DFT results

r2SCAN+rVV10 on rescaled rev-vdW-DF2 geometries run on oxygen interstitial in the subsurface region of C54-TiSi2(111) (Si-terminated), axes a < b < c, the most weakly bound atom of an adsorbed layer of 10.3 O atoms/nm² (7 per cell), with the others left on the surface, most stable site up to 2.15 Å deep (remark: the same calculation in rev-vdW-DF2 missed its lab check on pure metals; the clean surface is partly reconstructed; metastable, as a structure with another adatom moved lies lower; reference state: metastable, as a structure with one of the layer's atoms under the surface lies lower) finished: energy with respect to surface-adsorbed O = 0.66 eV
r2SCAN+rVV10 on rescaled rev-vdW-DF2 geometries run on interstitial O atom beneath the θ-CuAl2(001) surface with Al termination, O adlayer at 5.5 at./nm² (4 at./cell), most weakly held atom buried at its energetically preferred site 2.15–4.3 Å down, rest of the layer still on the surface (remark: the same calculation in rev-vdW-DF2 missed its lab check on pure metals) finished: energy with respect to surface-adsorbed O = 1.17 eV
r2SCAN+rVV10 on rescaled rev-vdW-DF2 geometries run on O at a subsurface interstitial site of Ru(0001), most favorable subsurface site in the top 2.15 Å for the most weakly adsorbed atom at a coverage of 5.2 O atoms per nm² (3 per supercell), the rest left on the surface (remark: the same calculation in rev-vdW-DF2 missed its lab check on pure metals) finished: energy with respect to surface-adsorbed O = 3.10 eV